When AlCuNiZr [No. 187] is calculated with EAM (force field), the V/N is 16 Å³/atom.